Calculated properties

- SrRuO₃ (R3̄m): SevenNet-0 (machine-learned potential) formation energy -1.77 eV/atom
- Zr₅Sb₃ (P6₃/mcm), neutral vacant zirconium site (5-fold site), 32-atom cell, Zr-rich: PET-MAD-S 1.6 (machine-learned potential) E_f 1.62 eV
- Sc6CoNiIn4 (I4/mmm): optB88-vdW (remark: doubtful: a missing or small moment may come from starting with too little spin, or none) magnetization M 0.00 μB per atom
- celestine (SrSO4) (Pnma): DFT (PBEsol) formation energy -2.33 eV/atom [observed: formation enthalpy = -345.3 kcal/mol (celestite, 298 K)]